Computed values

crystal & case & method & result \\
\hline
Pca2₁ HfO₂ with 6.25% In on cation sites, compensated by vacancies on 1.56% of O sites & clamped to the polar phase's (001) plane at 0% biaxial strain, in its own lowest orientation, one quasi-random Hf30In2O63 cell & r²SCAN+rVV10 & volume/cation 33.29 Å^3; average in-plane normal stress, (σ1 + σ2)/2, tension positive 0.0 GPa \\
polar o-phase (Pca21) ZrO₂ containing uncompensated O vacancies at a site concentration of 1.56% & (111) film at -2% biaxial strain, Zr32O63 cell, lowest unconstrained path found for polarization reversal in 32 formula units & r²SCAN+rVV10 & saddle-point volume per cation site 33.23 Å^3; calculated energy band gap (at the transition state) 1.92 eV \\